Relaxed structures from a DFT study of Re on Al's site in ScAl7N8 (Cm)

They can include metastable forms and reference structures, such as a clean host or a free molecule. Learned potentials proposed many of the starting structures, and made any amorphous part.

A periodic cell (Al27N32ReSc4, charge +4), relaxed in r2SCAN with forces of up to 0.33 eV/Å left:
64
Lattice="-5.0116 6.3218 5.4805 5.0116 6.3218 -5.4805 -5.0257 6.3218 -5.484" pbc="T T T"
Al 0.063 10.928 -8.292
N -0.65 9.479 -7.418
Al -2.499 9.372 -7.271
Re -2.482 12.64 -7.321
N -0.633 12.644 -7.316
Al 0.013 6.323 -5.468
N 1.968 6.323 -5.477
Al -5.001 9.49 -5.469
N -3.05 9.474 -5.466
Sc 0.006 9.484 -5.484
N 2.07 9.489 -5.482
N -2.917 12.645 -5.55
Al -5.001 15.799 -5.468
N -3.05 15.815 -5.465
Al 2.579 7.911 -4.668
N -0.578 7.814 -4.495
Al -2.466 7.869 -4.549
N -5.615 7.99 -4.513
N -5.598 10.965 -4.49
Al -2.454 10.964 -4.472
N -0.61 11.158 -4.499
N -5.599 14.323 -4.491
Al -2.455 14.325 -4.472
N -5.615 17.3 -4.514
Al -4.947 8.04 -2.812
N -3.082 4.738 -2.724
Al -0.106 4.745 -2.738
N 1.967 4.798 -2.695
N 1.97 7.847 -2.693
N -3.081 7.907 -2.725
Al -0.108 7.901 -2.737
N -3.088 11.046 -2.722
Al -4.994 11.066 -2.728
Al 0.023 11.087 -2.726
Al -4.994 14.223 -2.729
N -3.089 14.244 -2.722
N -0.61 6.323 -1.924
N -5.661 9.489 -1.939
Al -2.509 12.645 -1.859
N -0.634 12.644 -1.943
Al -2.445 3.162 -1.819
N -0.52 3.167 -1.831
Al -2.519 6.323 -1.833
Al -2.444 9.483 -1.82
N -0.519 9.479 -1.83
Al -7.51 9.597 -1.789
Al -7.451 12.645 -1.841
N -5.543 12.645 -1.827
N -3.02 6.323 0.016
Sc -0.094 6.322 0.031
Sc -5.006 9.484 -0.004
N -2.942 9.479 -0.003
Sc -10.004 12.645 -0.03
N -7.944 12.645 -0.016
Al -4.919 6.323 0.159
Al -2.433 11.056 0.813
Al -7.479 11.099 0.932
Al -2.454 4.714 0.953
N -5.622 7.81 0.981
Al -2.455 7.932 0.952
N -5.591 11.153 0.985
N -3.086 4.759 2.744
N -3.086 7.887 2.744
Al -4.989 7.881 2.755

A periodic cell (Al27N32ReSc4, charge +2, atomic moments summing to 1.8 μB), relaxed in r2SCAN with forces of up to 0.25 eV/Å left:
64
Lattice="-5.0116 6.3218 5.4805 5.0116 6.3218 -5.4805 -5.0257 6.3218 -5.484" pbc="T T T"
Al 0.045 11 -8.245
N -0.64 9.483 -7.422
Al -2.503 9.413 -7.301
Re -2.521 12.645 -7.332
N -0.536 12.645 -7.297
Al 0.019 6.323 -5.462
N 1.978 6.323 -5.465
Al -4.996 9.488 -5.462
N -3.043 9.483 -5.469
Sc -0.005 9.485 -5.486
N 2.062 9.493 -5.49
Al -4.996 15.802 -5.462
N -3.042 15.806 -5.469
N -2.947 12.645 -5.447
Al 2.569 7.929 -4.617
N -0.593 7.812 -4.502
Al -2.475 7.878 -4.549
N -5.607 7.994 -4.502
N -5.61 10.966 -4.491
Al -2.453 11.017 -4.495
N -0.591 11.155 -4.492
N -5.61 14.323 -4.491
Al -2.453 14.272 -4.495
N -5.607 17.295 -4.502
N 1.917 4.709 -2.756
N 1.917 7.937 -2.756
Al -4.967 7.968 -2.765
N -3.073 4.736 -2.727
Al -0.048 4.731 -2.748
N -3.073 7.91 -2.727
Al -0.048 7.914 -2.748
N -3.087 11.049 -2.722
Al -4.993 11.053 -2.732
Al 0.026 11.089 -2.729
Al -4.994 14.236 -2.732
N -3.087 14.24 -2.722
N -0.579 6.323 -1.935
N -5.651 9.484 -1.941
N -0.636 12.645 -1.939
Al -2.445 3.161 -1.826
N -0.528 3.157 -1.825
Al -2.497 6.323 -1.841
Al -2.444 9.485 -1.826
N -0.527 9.489 -1.825
Al -7.514 9.555 -1.82
Al -7.454 12.645 -1.834
N -5.541 12.645 -1.828
Al -2.513 12.645 -1.848
N -3.021 6.323 0.009
Sc -0.056 6.323 0.032
Sc -5.016 9.483 -0.006
N -2.949 9.474 -0.01
N -7.962 12.645 -0.013
Al -4.954 6.323 0.083
Al -2.465 4.723 0.946
Al -2.465 7.922 0.946
Al -2.443 11.039 0.864
Al -7.486 11.089 0.931
N -5.603 7.813 0.989
N -5.605 11.155 0.979
N -3.08 4.764 2.75
N -3.08 7.882 2.75
Al -4.985 7.879 2.752
Sc -5.001 6.323 5.466

A periodic cell (Al27N32ReSc4), relaxed in r2SCAN with forces of up to 0.26 eV/Å left:
64
Lattice="-5.0116 6.3218 5.4805 5.0116 6.3218 -5.4805 -5.0257 6.3218 -5.484" pbc="T T T"
Al -0.008 11.064 -8.21
N -0.622 9.478 -7.434
Al -2.488 9.434 -7.335
Re -2.866 12.644 -7.309
N -0.601 12.644 -7.278
Al 0.026 6.322 -5.463
N 1.991 6.322 -5.468
Al -4.98 9.499 -5.467
N -3.026 9.494 -5.481
Sc 0.006 9.479 -5.499
N 2.074 9.502 -5.503
Sc -4.946 12.644 -5.501
Al -4.98 15.79 -5.466
N -3.026 15.794 -5.481
N -2.878 12.643 -5.296
Al -2.485 7.884 -4.557
Al 2.588 7.943 -4.603
N -0.611 7.812 -4.525
N -5.582 8 -4.511
N -5.599 10.974 -4.51
Al -2.421 11.037 -4.488
N -0.55 11.133 -4.481
Al -2.421 14.25 -4.488
N -5.599 14.314 -4.51
N -5.582 17.289 -4.511
N 1.887 4.601 -2.845
Al -0.004 4.709 -2.774
Al -0.004 7.935 -2.774
N 1.887 8.044 -2.845
Al -4.976 11.047 -2.757
Al -4.976 14.241 -2.758
N -3.083 4.742 -2.738
Al -5.019 7.902 -2.73
N -3.083 7.902 -2.737
N -3.071 11.037 -2.708
Al 0.049 11.085 -2.728
N -3.071 14.252 -2.709
N -0.542 6.322 -1.999
N -5.633 9.488 -1.954
Al -2.473 6.322 -1.853
Al -7.499 9.533 -1.853
Al -2.506 12.645 -1.851
N -0.626 12.644 -1.945
Al -2.444 3.176 -1.831
N -0.533 3.151 -1.826
Al -2.443 9.469 -1.833
N -0.532 9.493 -1.826
Al -7.435 12.643 -1.837
N -5.522 12.644 -1.838
Al -5.013 6.322 0.029
N -3.03 6.323 -0.01
Sc -5.005 9.487 -0.018
N -2.938 9.464 -0.024
N -7.969 12.645 -0.025
Al -2.452 4.743 0.927
Al -2.452 7.903 0.928
Al -2.424 11.022 0.878
Al -7.497 11.083 0.923
N -5.561 7.833 1
N -5.624 11.153 0.956
N -3.058 4.775 2.747
N -3.058 7.867 2.748
Al -4.963 7.881 2.753
Sc -5.007 6.322 5.467

A periodic cell (Al27N32ReSc4, charge -2), relaxed in r2SCAN with forces of up to 0.41 eV/Å left:
64
Lattice="-5.0116 6.3218 5.4805 5.0116 6.3218 -5.4805 -5.0257 6.3218 -5.484" pbc="T T T"
Al 0.01 11.014 -8.22
N -0.629 9.455 -7.402
Al -2.497 9.444 -7.322
Re -3.007 12.644 -7.347
N -0.041 12.643 -7.28
Sc -5.019 6.322 -5.471
N -2.953 6.322 -5.478
N 1.993 6.322 -5.469
Al -4.978 9.509 -5.469
N -3.025 9.492 -5.479
Sc -0.006 9.477 -5.456
N 2.063 9.511 -5.502
Al -4.978 15.779 -5.469
N -3.025 15.795 -5.479
Al 0.03 6.322 -5.441
N -2.995 12.644 -5.344
Al 2.572 7.95 -4.59
N -0.588 7.8 -4.494
Al -2.46 7.894 -4.527
N -5.6 8.006 -4.516
N -5.601 10.961 -4.488
Al -2.474 11.069 -4.512
N -0.596 11.148 -4.465
Al -2.474 14.218 -4.512
N -5.6 14.326 -4.488
N -5.6 17.281 -4.516
N 1.914 4.569 -2.851
N 1.914 8.075 -2.851
N -3.129 4.612 -2.796
N -3.129 8.032 -2.796
Al -0.016 4.911 -2.667
Al -0.016 7.732 -2.667
Al -5.002 7.951 -2.74
Al -4.973 11.057 -2.749
N -3.069 11.06 -2.703
Al 0.035 11.058 -2.715
Al -4.973 14.23 -2.748
N -3.069 14.228 -2.704
N -1.086 6.322 -1.974
N -5.64 9.51 -1.921
N -0.613 12.644 -1.927
Al -2.43 3.176 -1.839
N -0.527 3.172 -1.816
Al -2.909 6.322 -1.842
Al -7.508 9.521 -1.841
Al -2.43 9.468 -1.84
N -0.527 9.471 -1.816
Al -7.448 12.644 -1.816
N -5.534 12.644 -1.821
Al -2.496 12.644 -1.843
Sc -0.113 6.322 -0.164
Sc -5.018 9.488 0.025
N -2.949 9.455 -0.022
Al -4.974 6.322 0.074
N -3.052 6.322 0.139
Al -2.439 11.015 0.89
Al -2.449 4.737 0.96
N -5.608 7.817 1.015
Al -2.449 7.906 0.96
Al -7.471 11.072 0.953
N -5.599 11.165 0.987
N -3.069 4.77 2.778
Al -4.976 7.907 2.766
N -3.069 7.873 2.778

A periodic cell (Al27N32ReSc4, charge -2, atomic moments summing to 1.7 μB), relaxed in r2SCAN with forces of up to 0.26 eV/Å left:
64
Lattice="-5.0116 6.3218 5.4805 5.0116 6.3218 -5.4805 -5.0257 6.3218 -5.484" pbc="T T T"
Al 0.017 11.032 -8.226
N -0.65 9.481 -7.422
Al -2.526 9.513 -7.344
N -0.043 12.644 -7.278
Al -2.526 15.774 -7.344
Re -2.931 12.644 -7.052
Al 0.029 6.322 -5.467
Sc 5.009 6.322 -5.481
Al -4.979 9.5 -5.463
N -3.031 9.487 -5.479
Sc -0.008 9.487 -5.486
N 2.059 9.508 -5.504
Al -4.979 15.787 -5.463
N -3.031 15.801 -5.479
N -3.028 12.644 -5.126
Al -2.462 7.891 -4.552
Al 2.549 7.925 -4.591
N -0.593 7.808 -4.526
N -5.61 7.995 -4.518
N -5.609 10.944 -4.486
Al -2.463 11.035 -4.474
N -0.578 11.146 -4.467
N -5.609 14.343 -4.486
Al -2.463 14.252 -4.474
N -5.61 17.292 -4.517
N 1.869 4.645 -2.884
N 1.869 7.998 -2.884
N -3.103 4.634 -2.798
N -3.103 8.009 -2.798
Al -4.985 11.043 -2.751
Al -4.985 14.244 -2.751
Al -0.02 4.821 -2.708
Al -0.02 7.822 -2.708
Al -4.995 7.933 -2.745
N -3.079 11.03 -2.679
Al 0.041 11.066 -2.718
N -3.079 14.258 -2.679
N -0.95 6.322 -2.046
Al -2.822 6.322 -1.866
N -5.662 9.484 -1.942
Al -2.51 12.644 -1.861
N -0.623 12.644 -1.94
Al -2.435 3.181 -1.829
N -0.529 3.161 -1.816
Al -2.435 9.463 -1.829
N -0.529 9.482 -1.816
Al -7.452 12.644 -1.827
N -5.54 12.644 -1.837
Sc -0.141 6.322 -0.127
Sc -5.02 9.478 -0.006
N -2.953 9.457 -0.024
N -7.972 12.644 -0.01
N -3.03 12.644 -0.021
Al -4.95 6.322 0.063
N -2.998 6.322 0.107
Al -2.462 11.04 0.889
Al -7.474 11.075 0.929
Al -2.45 4.721 0.966
N -5.59 7.819 1.013
Al -2.45 7.923 0.966
N -5.605 11.157 0.954
N -3.071 4.757 2.779
Al -4.971 7.899 2.763
N -3.071 7.887 2.779

A periodic cell (Al27N32ReSc4, charge -4, atomic moments summing to 1.5 μB), relaxed in r2SCAN with forces of up to 0.19 eV/Å left:
64
Lattice="-5.0116 6.3218 5.4805 5.0116 6.3218 -5.4805 -5.0257 6.3218 -5.484" pbc="T T T"
Al -0.028 11.017 -8.219
N -0.61 9.445 -7.384
Re -2.964 12.643 -7.38
Al -2.491 9.466 -7.318
N -0.083 12.645 -7.276
N -2.957 6.323 -5.478
Al -4.965 9.524 -5.485
N -3.018 9.464 -5.465
N 2.092 9.522 -5.531
Al -4.965 15.765 -5.485
N -3.018 15.825 -5.465
Al 0.06 6.323 -5.423
Sc 0.027 9.461 -5.439
N -2.966 12.645 -5.23
Al 2.582 7.937 -4.586
N -0.593 7.791 -4.496
Al -2.456 7.884 -4.518
N -5.58 8.012 -4.535
N -5.59 10.968 -4.488
Al -2.462 11.067 -4.533
N -0.57 11.129 -4.46
Al -2.462 14.223 -4.533
N -5.591 14.321 -4.488
N -5.58 17.277 -4.535
N 1.917 4.439 -2.934
N 1.918 8.206 -2.932
N -3.156 4.63 -2.796
N -3.156 8.015 -2.796
Al -4.956 11.055 -2.752
Al -4.956 14.234 -2.752
Al 0.071 4.96 -2.667
Al 0.072 7.685 -2.667
Al -5.04 7.951 -2.738
N -3.055 11.033 -2.704
Al 0.061 11.047 -2.712
N -3.055 14.257 -2.704
N -1.097 6.323 -1.958
Al -2.413 3.198 -1.852
Al -2.414 9.448 -1.853
N -5.622 9.523 -1.903
Al -2.485 12.645 -1.888
N -0.601 12.645 -1.95
N -0.519 3.174 -1.823
Al -2.908 6.323 -1.825
Al -7.503 9.502 -1.837
N -0.519 9.471 -1.823
Al -7.428 12.645 -1.808
N -5.512 12.645 -1.816
Sc -0.025 6.323 -0.186
N -2.92 9.445 -0.052
Sc -0.001 0.001 -0.001
Sc -4.984 9.507 0.041
N -3.002 12.645 -0.047
Al -5.004 6.323 0.078
N -3.074 6.323 0.154
Al -2.429 11.03 0.894
Al -2.438 4.733 0.966
N -5.581 7.838 1.021
Al -2.438 7.912 0.966
Al -7.468 11.083 0.962
N -5.605 11.176 0.984
N -3.047 4.792 2.795
Al -4.95 7.92 2.768
N -3.047 7.854 2.795

A periodic cell (Al27N32ReSc4, charge -3, atomic moments summing to 0.8 μB), relaxed in r2SCAN with forces of up to 0.42 eV/Å left:
64
Lattice="-5.0116 6.3218 5.4805 5.0116 6.3218 -5.4805 -5.0257 6.3218 -5.484" pbc="T T T"
Al -0.014 11.016 -8.223
N -0.629 9.454 -7.391
Al -2.503 9.454 -7.329
Re -2.988 12.644 -7.283
N -0.063 12.643 -7.278
Sc -5.023 6.321 -5.478
N -2.957 6.322 -5.482
Al -4.976 9.514 -5.476
N -3.024 9.485 -5.477
N 2.069 9.519 -5.522
Al -4.976 15.772 -5.476
N -3.024 15.804 -5.476
Al 0.04 6.322 -5.433
Sc 0.004 9.469 -5.448
N -3.016 12.641 -5.253
Al 2.566 7.943 -4.593
N -0.592 7.795 -4.493
Al -2.459 7.89 -4.527
N -5.598 8.006 -4.529
N -5.607 10.952 -4.478
Al -2.476 11.065 -4.505
N -0.591 11.143 -4.464
Al -2.476 14.22 -4.509
N -5.607 14.335 -4.478
N -5.598 17.28 -4.528
N 1.923 4.518 -2.898
N 1.92 8.129 -2.902
N -3.147 4.621 -2.802
N -3.147 8.023 -2.802
Al 0.037 4.942 -2.665
Al 0.037 7.702 -2.664
Al -5.027 7.949 -2.743
N -3.069 11.043 -2.695
Al -4.972 11.052 -2.745
Al 0.038 11.053 -2.714
Al -4.971 14.235 -2.745
N -3.068 14.245 -2.695
N -1.097 6.322 -1.973
N -5.641 9.511 -1.911
Al -2.498 12.644 -1.86
N -0.615 12.643 -1.937
Al -2.424 3.192 -1.847
N -0.523 3.177 -1.822
Al -2.915 6.322 -1.843
Al -7.515 9.509 -1.847
Al -2.425 9.451 -1.846
N -0.524 9.467 -1.821
Al -7.445 12.644 -1.815
N -5.53 12.644 -1.819
Sc -0.123 6.322 -0.157
N -2.943 9.446 -0.04
Sc -5.008 9.496 0.032
N -3.018 12.643 -0.017
Al -4.984 6.322 0.074
N -3.058 6.322 0.143
Al -2.446 11.022 0.89
Al -2.452 4.73 0.963
N -5.603 7.822 1.016
Al -2.452 7.913 0.963
Al -7.471 11.076 0.954
N -5.603 11.17 0.987
N -3.069 4.78 2.782
Al -4.974 7.912 2.767
N -3.069 7.864 2.781

A periodic cell (Al27N32ReSc4, charge -3, atomic moments summing to 2.4 μB), relaxed in r2SCAN with forces of up to 0.32 eV/Å left:
64
Lattice="-5.0116 6.3218 5.4805 5.0116 6.3218 -5.4805 -5.0257 6.3218 -5.484" pbc="T T T"
Al -0.001 11.031 -8.221
N -0.646 9.475 -7.414
Al -2.529 9.533 -7.331
N -0.075 12.644 -7.275
Al -2.529 15.754 -7.331
Re -2.902 12.643 -7.101
Al 0.033 6.322 -5.458
Al -4.974 9.507 -5.465
N -3.033 9.455 -5.461
Sc -0.006 9.478 -5.475
N 2.06 9.523 -5.522
Al -4.973 15.78 -5.465
N -3.032 15.833 -5.461
N -3.024 12.644 -5.07
Al 2.552 7.939 -4.613
N -0.593 7.8 -4.511
Al -2.46 7.88 -4.538
N -5.609 7.996 -4.523
N -5.611 10.944 -4.484
Al -2.475 11.037 -4.501
N -0.579 11.136 -4.464
N -5.611 14.343 -4.484
Al -2.475 14.251 -4.501
N -5.609 17.291 -4.523
N 1.869 4.572 -2.942
N 1.869 8.072 -2.942
N -3.12 4.645 -2.793
N -3.12 7.998 -2.792
Al -4.981 11.042 -2.751
Al -4.981 14.245 -2.751
Al 0.012 4.835 -2.68
Al 0.012 7.808 -2.68
Al -5.013 7.934 -2.741
N -3.078 11.018 -2.677
Al 0.045 11.061 -2.719
N -3.078 14.269 -2.677
N -0.972 6.322 -2.037
Al -2.827 6.322 -1.85
N -5.658 9.491 -1.933
Al -2.511 12.644 -1.882
N -0.622 12.644 -1.945
Al -2.435 3.19 -1.838
N -0.531 3.158 -1.814
Al -2.435 9.453 -1.838
N -0.531 9.485 -1.814
Al -7.45 12.644 -1.823
N -5.536 12.644 -1.832
Sc -0.088 6.322 -0.142
N -2.951 9.442 -0.042
Sc -5.018 9.488 0.006
N -7.973 12.644 -0.007
N -3.025 12.644 -0.035
Sc -0.002 12.644 -0.005
Al -4.978 6.322 0.068
N -3.028 6.322 0.115
Al -2.459 11.026 0.868
Al -7.472 11.086 0.943
Al -2.451 4.727 0.968
N -5.59 7.829 1.016
Al -2.451 7.917 0.968
N -5.604 11.166 0.969
N -3.067 4.763 2.787
Al -4.966 7.904 2.762
N -3.067 7.881 2.788

A periodic cell (Al27N32ReSc4, charge -1, atomic moments summing to 0.8 μB), relaxed in r2SCAN with forces of up to 0.23 eV/Å left:
64
Lattice="-5.0116 6.3218 5.4805 5.0116 6.3218 -5.4805 -5.0257 6.3218 -5.484" pbc="T T T"
Al -0.024 11.076 -8.205
N -0.624 9.483 -7.426
Al -2.499 9.464 -7.349
N -0.586 12.644 -7.259
Re -2.912 12.644 -7.212
Al 0.03 6.322 -5.466
Al -4.976 9.499 -5.47
N -3.025 9.488 -5.481
Sc 0.014 9.473 -5.496
N 2.079 9.513 -5.522
Sc -4.955 12.644 -5.483
Al -4.976 15.789 -5.47
N -3.025 15.8 -5.481
N -2.906 12.644 -5.17
Al -2.489 7.881 -4.562
Al 2.578 7.938 -4.61
N -0.62 7.806 -4.529
N -5.582 7.996 -4.517
N -5.602 10.957 -4.498
Al -2.422 11.032 -4.478
N -0.542 11.129 -4.481
N -5.602 14.331 -4.498
Al -2.422 14.256 -4.478
N -5.582 17.292 -4.517
N 1.886 4.562 -2.913
N 1.886 8.082 -2.913
Al 0.032 4.722 -2.78
Al 0.032 7.922 -2.78
Al -4.974 11.036 -2.753
Al -4.974 14.252 -2.753
N -3.09 4.749 -2.745
Al -5.036 7.89 -2.725
N -3.09 7.896 -2.745
N -3.07 11.017 -2.695
Al 0.054 11.079 -2.729
N -3.07 14.271 -2.695
N -0.543 6.322 -1.997
N -0.626 12.644 -1.955
Al -2.468 6.322 -1.857
Al -7.51 9.502 -1.868
N -5.635 9.483 -1.946
Al -2.509 12.644 -1.869
Al -2.437 3.193 -1.838
N -0.527 3.156 -1.831
Al -2.436 9.452 -1.838
N -0.527 9.488 -1.831
Al -7.435 12.644 -1.839
N -5.52 12.644 -1.843
Al -5.005 6.322 0.028
N -3.014 6.322 -0.004
Sc -4.997 9.493 -0.015
N -2.932 9.453 -0.042
N -7.976 12.644 -0.031
N -3.024 12.644 -0.016
Sc -0.001 12.644 -0.02
Al -2.449 4.734 0.932
Al -2.448 7.91 0.932
Al -2.433 11.028 0.87
Al -7.5 11.085 0.919
N -5.553 7.837 0.999
N -5.632 11.16 0.951
N -3.056 4.779 2.75
Al -4.958 7.887 2.751
N -3.056 7.865 2.75

A periodic cell (Al27N32ReSc4, charge -1, atomic moments summing to 2.4 μB), relaxed in r2SCAN with forces of up to 0.34 eV/Å left:
64
Lattice="-5.0116 6.3218 5.4805 5.0116 6.3218 -5.4805 -5.0257 6.3218 -5.484" pbc="T T T"
Al 0.009 11.052 -8.214
Re -2.668 12.641 -7.512
N -0.624 9.47 -7.431
Al -2.501 9.417 -7.311
N -0.49 12.644 -7.285
Al 0.025 6.322 -5.47
Al -4.992 9.496 -5.463
N -3.04 9.477 -5.464
Sc 0.021 9.478 -5.498
N 2.084 9.5 -5.497
Sc -4.888 12.644 -5.542
Al -4.992 15.792 -5.463
N -3.04 15.811 -5.464
N -2.886 12.645 -5.249
Al -2.49 7.884 -4.551
N -0.618 7.812 -4.531
Al 2.561 7.912 -4.55
N -5.592 8.006 -4.504
N -5.591 10.993 -4.521
Al -2.434 11.053 -4.505
N -0.548 11.128 -4.482
Al -2.433 14.236 -4.504
N -5.59 14.295 -4.521
N -5.592 17.282 -4.504
N 1.843 4.472 -2.843
Al -0.018 4.699 -2.776
Al -0.017 7.944 -2.776
N 1.845 8.171 -2.84
Al -4.976 11.051 -2.762
Al -4.976 14.237 -2.762
N -3.075 4.732 -2.733
Al -5.003 7.914 -2.734
N -3.075 7.913 -2.733
N -3.076 11.028 -2.705
Al 0.05 11.087 -2.729
N -3.076 14.26 -2.705
N -0.576 6.322 -2.016
N -5.635 9.497 -1.95
Al -2.516 12.644 -1.865
N -0.632 12.644 -1.944
N -0.544 3.139 -1.821
Al -2.446 3.166 -1.822
Al -2.49 6.322 -1.849
Al -7.512 9.55 -1.831
Al -2.445 9.479 -1.823
N -0.543 9.505 -1.821
Al -7.442 12.644 -1.828
N -5.531 12.644 -1.839
Al -5.011 6.322 0.037
N -3.033 6.322 -0.002
Sc -4.99 9.489 -0.017
N -2.927 9.466 -0.018
N -7.984 12.644 -0.014
N -3.043 12.644 -0.018
Sc -0.017 12.644 -0.003
Al -2.446 4.744 0.933
Al -2.446 7.9 0.933
Al -7.502 11.082 0.929
Al -2.45 11.054 0.93
N -5.63 11.155 0.949
N -5.559 7.838 0.998
N -3.058 4.799 2.754
N -3.058 7.845 2.754
Al -4.961 7.879 2.752

A periodic cell (Al27N32ReSc4, charge -1, atomic moments summing to 4.1 μB), relaxed in r2SCAN with forces of up to 0.26 eV/Å left:
64
Lattice="-5.0116 6.3218 5.4805 5.0116 6.3218 -5.4805 -5.0257 6.3218 -5.484" pbc="T T T"
Al 0.044 11.031 -8.23
N -0.63 9.476 -7.438
Al -2.516 9.477 -7.337
Re -2.466 12.64 -7.269
N -0.278 12.644 -7.286
Al 0.027 6.322 -5.48
Sc 4.992 6.322 -5.479
Al -4.991 9.49 -5.469
N -3.044 9.484 -5.476
Sc 0.002 9.487 -5.5
N 2.069 9.51 -5.51
Al -4.991 15.798 -5.469
N -3.043 15.804 -5.476
N -2.984 12.645 -5.216
Al -2.482 7.887 -4.568
Al 2.547 7.931 -4.571
N -0.614 7.809 -4.546
N -5.606 8.005 -4.505
N -5.594 10.976 -4.512
Al -2.45 11.045 -4.501
N -0.564 11.146 -4.481
Al -2.45 14.244 -4.5
N -5.594 14.312 -4.512
N -5.606 17.283 -4.505
N 1.832 4.564 -2.868
N 1.833 8.078 -2.865
N -3.064 4.707 -2.761
Al -0.021 4.751 -2.774
N -3.064 7.938 -2.761
Al -0.021 7.893 -2.773
Al -4.978 11.049 -2.756
Al -4.978 14.239 -2.756
Al -4.967 7.936 -2.75
N -3.075 11.032 -2.698
Al 0.047 11.077 -2.727
N -3.075 14.256 -2.698
N -0.694 6.322 -2.001
N -5.641 9.49 -1.957
Al -2.565 6.322 -1.859
Al -7.527 9.489 -1.856
Al -2.506 12.644 -1.859
N -0.621 12.644 -1.941
Al -2.435 3.171 -1.832
N -0.534 3.154 -1.826
Al -2.434 9.473 -1.832
N -0.533 9.49 -1.826
Al -7.447 12.644 -1.836
N -5.532 12.644 -1.846
Sc 0.025 6.322 -0.061
N -3.001 6.322 0.029
Sc -5.009 9.479 -0.019
N -2.942 9.456 -0.03
N -7.988 12.644 -0.022
N -3.032 12.644 -0.009
Al -4.942 6.322 0.06
Al -2.445 4.732 0.943
Al -2.445 7.913 0.943
Al -2.464 11.035 0.908
Al -7.494 11.079 0.913
N -5.626 11.157 0.935
N -5.576 7.82 0.999
N -3.061 4.776 2.756
Al -4.964 7.889 2.754
N -3.06 7.868 2.756

A periodic cell (Al27N32ReSc4, charge +1, atomic moments summing to 0.9 μB), relaxed in r2SCAN with forces of up to 0.19 eV/Å left:
64
Lattice="-5.0116 6.3218 5.4805 5.0116 6.3218 -5.4805 -5.0257 6.3218 -5.484" pbc="T T T"
Al 0.014 11.041 -8.225
N -0.628 9.476 -7.436
Re -2.713 12.644 -7.404
Al -2.489 9.41 -7.313
N -0.59 12.644 -7.281
Al 0.021 6.322 -5.468
N 1.984 6.322 -5.461
Al -4.988 9.496 -5.463
N -3.033 9.49 -5.476
Sc 0.006 9.482 -5.5
N 2.073 9.501 -5.499
Sc -4.95 12.644 -5.489
Al -4.988 15.792 -5.463
N -3.033 15.798 -5.477
N -2.865 12.644 -5.373
Al -2.483 7.883 -4.555
Al 2.581 7.941 -4.617
N -0.603 7.814 -4.519
N -5.595 7.999 -4.506
N -5.598 10.985 -4.514
Al -2.424 11.039 -4.499
N -0.556 11.134 -4.482
Al -2.424 14.248 -4.499
N -5.598 14.303 -4.514
N -5.596 17.289 -4.506
N 1.894 4.636 -2.798
Al -0.044 4.71 -2.77
Al -0.044 7.933 -2.77
N 1.894 8.008 -2.798
Al -4.979 11.053 -2.755
Al -4.979 14.235 -2.755
N -3.078 4.741 -2.732
Al -4.997 7.925 -2.745
N -3.078 7.904 -2.732
N -3.074 11.045 -2.719
Al 0.044 11.086 -2.729
N -3.074 14.243 -2.72
N -0.55 6.322 -1.974
N -5.639 9.49 -1.956
Al -2.507 12.644 -1.852
N -0.627 12.644 -1.942
Al -2.446 3.165 -1.832
N -0.531 3.152 -1.825
Al -2.485 6.322 -1.843
Al -2.445 9.479 -1.832
N -0.53 9.492 -1.825
Al -7.5 9.556 -1.832
Al -7.439 12.644 -1.836
N -5.528 12.644 -1.835
N -3.041 6.322 -0.008
Sc -5.005 9.484 -0.019
N -2.939 9.465 -0.018
N -7.967 12.644 -0.02
Al -5.004 6.322 0.051
Al -2.455 4.745 0.928
Al -2.455 7.899 0.928
Al -2.431 11.025 0.864
Al -7.495 11.084 0.925
N -5.568 7.832 0.998
N -5.615 11.152 0.961
N -3.062 4.773 2.746
N -3.062 7.871 2.747
Al -4.967 7.88 2.752
Sc -5.004 6.322 5.467

A periodic cell (Al27N32ReSc4, charge +1, atomic moments summing to 2.6 μB), relaxed in r2SCAN with forces of up to 0.25 eV/Å left:
64
Lattice="-5.0116 6.3218 5.4805 5.0116 6.3218 -5.4805 -5.0257 6.3218 -5.484" pbc="T T T"
Al 0.046 11.016 -8.243
N -0.641 9.489 -7.432
Re -2.488 12.644 -7.375
Al -2.514 9.436 -7.325
N -0.481 12.644 -7.267
Al 0.022 6.322 -5.475
Al -4.991 9.49 -5.469
N -3.039 9.492 -5.479
Sc 0.002 9.482 -5.496
N 2.072 9.495 -5.502
Sc -5.033 12.644 -5.458
Al -4.99 15.798 -5.468
N -3.039 15.796 -5.479
N -2.921 12.644 -5.382
Al -2.481 7.883 -4.563
Al 2.564 7.916 -4.603
N -0.607 7.809 -4.521
N -5.598 7.998 -4.508
N -5.602 10.968 -4.498
Al -2.448 11.037 -4.498
N -0.575 11.147 -4.49
N -5.602 14.32 -4.498
Al -2.447 14.25 -4.498
N -5.598 17.29 -4.508
Al -0.032 4.733 -2.768
N 1.884 4.664 -2.824
Al -4.965 7.949 -2.763
Al -0.032 7.911 -2.768
N 1.884 7.981 -2.824
N -3.066 4.736 -2.738
N -3.066 7.909 -2.738
Al -4.989 11.046 -2.739
N -3.083 11.037 -2.717
Al 0.034 11.083 -2.732
Al -4.989 14.242 -2.739
N -3.084 14.251 -2.717
N -5.652 9.477 -1.951
N -0.575 6.322 -1.941
Al -2.514 12.644 -1.859
N -0.632 12.644 -1.949
Al -2.438 3.165 -1.831
N -0.524 3.158 -1.831
Al -2.49 6.322 -1.845
Al -7.524 9.53 -1.844
Al -2.437 9.479 -1.831
N -0.523 9.486 -1.831
Al -7.451 12.644 -1.841
N -5.539 12.644 -1.839
N -3.013 6.322 0.008
Sc -5.009 9.484 -0.015
N -2.94 9.472 -0.022
N -7.972 12.644 -0.024
N -3.037 12.644 -0.01
Al -4.947 6.322 0.082
Al -2.456 4.724 0.936
Al -2.456 7.92 0.937
Al -7.492 11.083 0.917
Al -2.447 11.05 0.877
N -5.586 7.819 0.99
N -5.618 11.157 0.959
N -3.073 4.767 2.743
Al -4.978 7.883 2.748
N -3.073 7.876 2.743
Sc -5.011 6.322 5.463
